r²SCAN predicts that YAgCu [I4mm] has an atomic volume of 19.4 Å3/atom. r²SCAN gives the (110) surface of La₃Pd [Cmcm, orthorhombic] (3.7 Å film) a work function Φ of 2.62 eV.